Formula, Space group, Theory, Mean separation ⟨d⟩ between silicon and its 7 closest neighbors [angstrom]
hafnium silicate (HfSiO₄), P2₁/m, DFT-PBEsol, 2.115